Compound & System & Theory & Mean separation of the defect's aluminum atom from 4 neighbouring oxygen atoms [Å] & Mean separation of the defect's magnesium atom from 4 neighbouring oxygen atoms [Å] \\
\hline
ZnO (zinc monoxide) & Mg$_{Zn}$–Al$_{Zn}$, charge +1, Cs symmetry & RPBE at r2SCAN's lattice & 1.791 & 1.958 \\